With DFT (PBEsol), we obtain for VRuCoAg [Pmmm] (remark: doubtful) a lowest zone-center optical phonon frequency (negative if imaginary) of -87.38 cm^-1.